SnGe$_{2}$Te$_{3}$ in Immm / r2SCAN+rVV10 / occupation n_5s per Sn atom: 1.8 / normalized first moment of the occupied Sn 5s projected density of states about E$_{F}$: -6.66 eV / occupation n_5p per Sn atom: 2.0 / occupation n_4s per Ge atom: 1.9 / normalized first moment of the occupied Ge 4s projected density of states about E$_{F}$: -7.89 eV / occupation n_4p per Ge atom: 2.2
MgHgSi2As4 in I-4 / r²SCAN / occupation n_5d per Hg atom: 9.9 / barycentre of the filled part of the Hg 5d band referenced to the valence band edge E$_{v}$: -6.78 eV / occupation n_3p per Si atom: 2.4 / occupation n_4s per As atom: 1.6 / barycentre of the filled part of the As 4s band referenced to the valence band edge E$_{v}$: -10.76 eV / occupation n_4p per As atom: 4.0
CrNi$_{14}$Ir in Amm2 / r²SCAN / occupation n_3d per Cr atom: 5.2 / normalized first moment of the occupied Cr 3d projected density of states about E$_{F}$: -2.30 eV / occupation n_3d per Ni atom: 8.8 / normalized first moment of the occupied Ni 3d projected density of states about E$_{F}$: -2.30 eV / occupation n_5d per Ir atom: 8.0 / normalized first moment of the occupied Ir 5d projected density of states about E$_{F}$: -3.89 eV
Na$_{2}$CeScCl$_{8}$ in P2/m / r2SCAN+U / occupation n_5d per Ce atom: 1.5 / occupation n_4f per Ce atom: 1.2 / barycentre of the filled part of the Ce 4f band referenced to the valence band edge E$_{v}$: -0.19 eV / occupation n_3d per Sc atom: 1.4 / occupation n_3p per Cl atom: 5.5 / barycentre of the filled part of the Cl 3p band referenced to the valence band edge E$_{v}$: -2.88 eV